| formula | symmetry | case | theory | remark | result |
|---|---|---|---|---|---|
| amorphous In-Ga-Zn oxide (In:Ga:Zn = 2:1:1) | - | O atom (bonded to 2 In and 2 Zn; 3.93 Å from the defect) at an O vacancy holding one H (charge -1; as H on metal; the missing O was bonded to 2 In and 1 Ga; nearest metals In at 1.9 Å, Ga at 2.1 Å, In at 2.3 Å, Zn at 2.7 Å and Zn at 3.2 Å) | HSE06 on r2SCAN geometries | such values missed their lab check; a learned potential made the glass; it may ionize in a larger cell; metals trap two of the electrons, and in HSE06 such forms are almost never as stable as charge +1 | ¹⁷O C_Q -4.03 MHz |
| clean TiN(100) | - | MoF6 adsorbed on a full inhibitor layer of acetic acid (bound by AcOH → C2H3O2* + ½ H2; 5.6 per nm²), 1.78 nm² cell | r2SCAN+rVV10 | not checked against measurements; the adsorbed precursor is ionized, so this holds only at about one per cell | energy change on adsorption of the intact molecule (negative if bound) -1.84 eV |
| P solute at the (10$\bar{1}$2)[1$\bar{2}$10] STGB in hcp Ru | - | substituting for Ru, 2.92 solute atoms per nm² | LAK + Landauer transport | the same calculation in r2SCAN missed its lab check on pure metals' clean boundaries; may not be converged | increase in resistance-area product over the clean boundary 0.004 fΩ m²; ASR (area-specific resistance) 0.554 fΩ m²; average probability of electron reflection 49.1 %; G/A (Landauer) 0.8872 ×10¹⁵ S/m² |
| pseudomorphic Ti film on Rh(100) | - | - | r2SCAN+rVV10 | - | biaxial misfit strain relative to fcc (100) at equal atomic volume (tensile positive) -7.5 % |
| (110) surface of molybdenum with a 2×1 superstructure of oxygen in threefold hollows at half-monolayer coverage | - | N atom (bonded to 3 Si) of intact adsorbed trisilylamine, coverage 0.89 per nm² | PBEsol ΔSCF on r2SCAN+rVV10 geometries | not checked against measurements; at best metastable, as a reacted form is lower | N 1s chemical shift from nitrogen bonded to 3 Si in the free SiH$_{3}$(NSi$_{2}$H$_{6}$) molecule, vacuum-referenced by adding the adsorbate-free surface's work function -0.69 eV |
| tetragonal (P42/nmc) HfO2 with In on 6.25% of the cation sites and compensating vacancies on 1.56% of the O sites | - | clamped to the polar phase's (001) plane at -2% biaxial strain, in its own lowest orientation, one quasi-random Hf30In2O63 cell | GGA-PBEsol | the same calculation in r2SCAN+rVV10 missed its lab check; the tetragonal cell is distorted, and is tetragonal only on average | orientationally averaged static dielectric constant, clamped cell 27.8; static ε$_{zz}$ at fixed strain, z along the film normal and the fourfold axis normal to z 31.9; smallest principal static relative permittivity, strain-clamped 20.8; intermediate principal low-frequency dielectric constant at constant strain, ionic plus electronic 30.4; highest principal static relative permittivity at constant strain 32.2 |
| rearranged configuration of clean monoclinic HfO$_{2}$(001) after HCl adsorption at 2.8 molecules/nm² | - | reaction HCl(g) → HCl(surface, split or whole), 1.05 nm² cell | r2SCAN+rVV10 | not checked against measurements | mean energy of reaction for building up this coverage from zero -2.19 eV; average reaction energy from 0.9 per nm² to this coverage -1.82 eV |
| pseudomorphic V film on Pt(110) | - | - | r2SCAN+rVV10 | this method missed its lab check on wetting; the slab's magnetism may be an artefact | incremental formation energy per atom of layer 1 vs. unstrained bulk metal (negative values indicate wetting) -1.18 eV; layer-resolved formation energy per atom, ML 2, relative to unstrained bulk metal 0.44 eV; layer-resolved formation energy per atom, ML 3, relative to unstrained bulk metal -0.23 eV; energy per unit area to cover the bare substrate with one monolayer taken from the bulk metal -1.74 J/m²; E$_{b}$(1 ML) = (E$_{slab}$ + N E$_{atom}$ − E$_{ML}$/slab)/N 6.09 eV; burial energy per atom of the first monolayer, below the substrate's top layer -0.42 eV |
| indium(III) antimonide-I | - | nickel-on-indium substitution | DD-RSH-CAM | a further charge may be stable; this method missed its lab check | most positive thermodynamically stable charge state 0.00 e; lowest charge state that is stable -1 e |
| amorphous 2:2:1 indium-gallium-zinc oxide | - | O atom (bonded to 1 Ga and 2 Zn at 1.88 to 2.03 Å), defect-free, quenched sample 1 | LAK on r2SCAN geometries | such values missed their lab check; a learned potential made the glass | ¹⁷O C_Q -3.13 MHz |
| the aqueous cleavage of the Si-Si bond of Si(SiH3)F2-SiH3 (a cluster model of silicon) by OH⁻ | - | 3 further explicit waters, etchant at 1 mol/L, associative path | ωB97M-V/SMD//B3LYP-D4 | this method missed its lab check | electronic energy of the product complex relative to the isolated reactants -240.9 kJ mol⁻¹ |
| two-atom system of uncharged Al and Ru in free space | - | lowest electronic state found, relative to the separate atoms | scalar-relativistic LDA | not checked against measurements | two-body interaction energy at 1.8 Å separation -2.051 eV; two-body interaction energy at 2 Å separation -3.442 eV |
| wurtzite gallium(III) nitride | P6$_{3}$mc, No. 186 | tin–vacancy defect pair ($\mathrm{Sn_{Ga}}$–$\mathrm{Vac_{N}}$), net spin 0 μB at charge +2 and 1 μB at charge +1 | r²SCAN | from an extrapolated curve; such barriers missed their lab check, and real ones can be far lower | classical barrier for electron capture at charge state +2 (configuration-coordinate diagram) 0.00 eV; Marcus barrier height for electron trapping at the defect with charge +2 0.01 eV; Marcus barrier height for hole trapping at the defect with charge +1 0.57 eV |
| a-Rh$_{65}$Al$_{35}$ | - | melt-quenched, atoms at rest | PBEsol + Kubo-Greenwood | the same calculation in r2SCAN missed its lab check on glasses; a learned potential made the glass | electrical resistivity in the T → 0 limit 135 uOhm cm |
| gas-phase reaction ScBr3 + H2O → ScBr2(OH) + HBr | - | - | PBE0-D3(BJ) | - | size of the imaginary frequency along the reaction coordinate at the transition state 100 cm-1; interatomic distance between oxygen and hydrogen in the transition state, for the bond that breaks 2.175 Å; interatomic distance between scandium and bromine in the transition state, for the bond that breaks 2.819 Å; r‡(Br···H), forming 1.440 Å; r‡(Sc···O), forming 1.860 Å |
| a-InGaZnO$_{4}$ (cooling rate 270 K/ps) | - | O atom (bonded to 3 Ga at 1.82 to 1.99 Å), defect-free, quenched sample 6 | LAK on r2SCAN geometries | such values missed their lab check; a learned potential made the glass | ¹⁷O C_Q 5.39 MHz |
| titanium trialuminide (TiAl$_{3}$) | I4/mmm, No. 139 | neutral aluminum vacancy defect, the lowest of the inequivalent Al sites, removed Al referred to the pure element | r2SCAN+rVV10 on rescaled r2SCAN geometries | not checked against measurements | defect formation enthalpy ΔH$_{f}$ 2.6 eV |
| one additional Al atom in a densified amorphous SiO$_{2}$ network | - | charge 0, mean over cells' lowest sites | DD-PBE0 on r2SCAN geometries | not checked against measurements; the glass is a bond-switching model | E$_{sol}$ (ref. free Al atom) -1.50 eV |
| amorphous 5:1:3 indium-gallium-zinc oxide | - | O atom (bonded to 1 In, 1 Ga and 2 Zn; 3.08 Å from the defect) at an O vacancy holding one H (charge -1; as H on metal; the missing O was bonded to 1 Ga and 2 Zn; nearest metals Zn at 2.0 Å, Zn at 2.0 Å, Ga at 2.1 Å, In at 2.6 Å and Ga at 3.3 Å) | r²SCAN | not checked against measurements; a learned potential made the glass; metals trap two of the electrons, and in HSE06 such forms are almost never as stable as charge +1; without the cell's charged background, about 0.2 eV higher per unit of positive charge; with the core hole its sign may differ | O 1s BE shift (initial state only) vs. mean O BE of the defect-free film 0.44 eV; initial-state contribution to the O 1s binding energy shift, referenced to the same atom with no defect present 0.04 eV |
| regular Hf-O bonding site near the all-amorphous interface of HfO$_{2}$ on In$_{3}$GaZn$_{2}$O$_{8}$ | - | 1.7 Å into the amorphous HfO2 from interface 2, total charge 0, reaction: Hf-O + H2 → Hf-H + H-O | r2SCAN+rVV10 | one path at one site in one model; not checked against measurements | initial-state energy on the reaction path, measured from the bare neutral site and isolated H$_{2}$ 0.73 eV; transition-state energy relative to the isolated neutral site and gas-phase H$_{2}$ 1.86 eV; E$_{FS}$ − E(site⁰) − E(H$_{2}$, gas) 1.38 eV |
| amorphous SiO$_{2}$ with 4.1 OH/nm² | - | reaction O-[C2H6ClSi]* + MoO2Cl2 → O-MoOCl2(O[C2H6ClSi])* at a full inhibitor layer of dichlorodimethylsilane (bound by SiMe2Cl2 + H* → SiC2H6Cl* + HCl; 2.8 per nm²), 1.45 nm² cell | rev-vdW-DF2//r2SCAN+rVV10 | not checked against measurements; one patch of a glass that a learned potential made; the slab has a lower form | E$_{TS}$ − E(separated reactants) 1.28 eV; E$_{TS}$ − E$_{IS}$, with the adsorbed state as initial state (IS) 1.65 eV; ΔE$_{r}$ for forming the adsorbed products from the non-interacting reactants -0.23 eV |
| two-atom system of uncharged Nb and Cs in free space | - | lowest electronic state found, relative to the separate atoms | scalar-relativistic MP2 | not checked against measurements; less sure, as one determinant describes the pair poorly | two-body interaction energy at 2 Å separation 4.881 eV; two-body interaction energy at 2.2 Å separation 1.881 eV; two-body interaction energy at 2.4 Å separation 0.334 eV; two-body interaction energy at 2.8 Å separation -0.546 eV |
| amorphous Al$_{2}$O$_{3}$ with 7.2 OH/nm² | - | reaction triazole* → triazole at a full inhibitor layer of 1,2,4-triazole (bound by triazole + OH* → C2H2N3* + H2O; 2.7 per nm²), 1.11 nm² cell | r2SCAN+rVV10 | one patch of a glass that a learned potential made; the saddle may be that of another motion; the slab has a lower form | d$_{TS}$(N–Al) of the bond cleaved in the reaction 3.12 Å; lower limit of the transition-state imaginary frequency 76 cm-1; zero-point energy (ZPE) correction to the activation barrier -0.02 eV |
| β-silicon nitride | P6$_{3}$/m, No. 176 | arsenic-on-silicon substitution, charge +1, no free-carrier scattering, 1e20 defects/cm³, averaged over directions | PBEsol (partly with r2SCAN force constants) + T-matrix and Boltzmann transport | the same calculation in r2SCAN missed its lab check on dopants that give free carriers; this method makes the pure crystal's conductivity far too high | lattice thermal conductivity at room temperature with defect scattering from the mass difference only 100 W/mK |